Crystal, Symmetry, System, expt., Method, Remark, Result
Eu3P6O6N8, "P-3, #147", -, -, r2SCAN+U, -, Curie temperature 0.45 K; mean field temperature 0.73 K; Curie Weiss temperature 0.72 K; magnon bandwidth 0.12 meV
zinc-blende GeSi, -, copper at the silicon position, -, HSE, -, zero phonon line (electron capture at charge 0) 0.75 eV; relaxation energy (electron capture at charge 0) 0.17 eV; mean phonon energy (electron capture at charge 0) 30 meV; emission peak if radiative (electron capture at charge 0) 0.57 eV; emission width at 300 K (electron capture at charge 0) 0.23 eV
Hf3Co2Ir, "Cmmm, #65", -, -, r²SCAN, -, quadrupole coupling size (Ir) 336 MHz; highest NQR line (Ir) 169 MHz
Sr2Ca2Bi2S, I4/mmm, holes, -, HSE06 + spin-orbit coupling, -, Seebeck coefficient at 600 K (doping 1e+18 per cm³) 465 μV/K; Seebeck coefficient at 600 K (doping 1e+19 per cm³) 278 μV/K; Seebeck coefficient at 600 K (doping 1e+20 per cm³) 132 μV/K
Sr2YTaO6 (strontium yttrium tantalate), "P2_1/c, #14", "nickel at the tantalum position, defect formation energy minimized over growth conditions", -, r2SCAN with HSE06 band edges, further charges may be stable, formation energy with Fermi level at valence band top (charge +2) 0.25 eV
Fe3(H2)4(PO4)2, "P-1, #2", -, -, HSE, -, calculated band gap 2.27 eV
B2 TiCo, Pm-3m, -, "a = 2.994 Å (bcc, 298 K)", rVV10, -, lattice constant a 2.994 Å
LaAuCd, "P-62m, #189", -, -, r²SCAN, -, field gradient's asymmetry (La) 0.33
K3NaFe2O8, "P-3m1, #164", -, -, r2SCAN + spin-orbit coupling, -, "orbital moments (spins along [0.03 0.06 1], Fe) -0.012 μB; orbital moments (spins along a, Fe) -0.012 μB"
Fe3Pt2, "I4/mmm, #139", -, -, r²SCAN, -, field gradient Vzz (Pt) 7.09 ×10²¹ V/m²; field gradient's asymmetry (Pt) 0.00
BaZnAsF, "P4/nmm, #129", "lithium at the zinc position, defect formation energy minimized over growth conditions", -, r2SCAN with HSE06 band edges, -, formation energy with Fermi level in mid gap -0.09 eV
1L-Bi2Se3/1L-PbI2, -, -, -, HSE06 with a spin-orbit shift, -, calculated lower sheet's gap 2.450 eV; calculated upper sheet's gap 0.792 eV
Ba6Au2Zn, "Fmmm, #69", -, -, r2SCAN+rVV10, -, field gradient Vzz (Au) 5.29 ×10²¹ V/m²; field gradient's asymmetry (Au) 0.11; quadrupole coupling size (Au) 70.0 MHz; highest NQR line (Au) 35.1 MHz
BaAuSn2, Cmcm, -, -, r²SCAN, -, field gradient Vzz (Au) 3.67 ×10²¹ V/m²; field gradient's asymmetry (Au) 0.96
CaCuScTe3, "P2_1/m, #11", -, -, HSE06 + spin-orbit coupling, -, "undoped conductivity over relaxation time (best conducting, 300 K) 4.1e-06 ×10¹⁸ per Ω m s; undoped conductivity over relaxation time (second, 300 K) 2.4e-06 ×10¹⁸ per Ω m s; undoped conductivity over relaxation time (third, 300 K) 8e-07 ×10¹⁸ per Ω m s"
cubic ZrB12 (111)/D8m V5Si3 (101) interface, -, -, -, r2SCAN+rVV10, the work of separation and contact potential missed their lab checks, work of separation 4.90 J/m²; contact potential 1.64 eV
Ca8NiAu2, "C2/m, #12", -, -, r²SCAN, -, quadrupole coupling size (Au) 188 MHz; highest NQR line (Au) 97.3 MHz
FePd5Pt6, "Cmmm, #65", -, -, r2SCAN + spin-orbit coupling, -, magnetic anisotropy constant 3.43 MJ/m³; magnetic anisotropy energy 3.8 meV per magnetic atom; magnetic anisotropy field 19 T
Li7TaO6, "R3, #146", tungsten at the tantalum position, -, r2SCAN with HSE06 band edges, -, transition level above valence band (+1/0) 4.02 eV; transition level below conduction band (+1/0) 2.08 eV; transition level above valence band (0/-1) 4.88 eV; transition level below conduction band (0/-1) 1.22 eV; transition level above valence band (-1/-2) 5.92 eV; transition level below conduction band (-1/-2) 0.17 eV
PbTi2O6, "C2/m, #12", titanium interstitial, -, r2SCAN with HSE06 band edges, further charges may be stable, transition level above valence band (+1/0) 2.21 eV
α-quartz germanium dioxide, "P3_121, #152", phosphorus at the germanium position neighboring fluorine at the oxygen position, -, PBE0, -, binding energy (positive if they attract) (F_O(+1) + P_Ge(+1) → F_O–P_Ge(+2)) -0.55 eV
Nb2RhIr3, Cmmm, -, -, r²SCAN, -, field gradient's asymmetry (Nb) 0.13; field gradient's asymmetry (Rh) 0.86
Bi4GeTe6S, P-3m1, electrons, -, HSE06 + spin-orbit coupling, -, "highest power factor over relaxation time (with a coefficient of at least 100 microvolt per K, 600 K) 5.2 ×10¹⁰ W/(m K² s); highest power factor over relaxation time (with a coefficient of at least 100 microvolt per K, 900 K) 12 ×10¹⁰ W/(m K² s)"
RuPd4, "I4/m, #87", -, -, r2SCAN + spin-orbit coupling, -, magnetic anisotropy constant 0.63 MJ/m³; magnetic anisotropy energy 0.29 meV per magnetic atom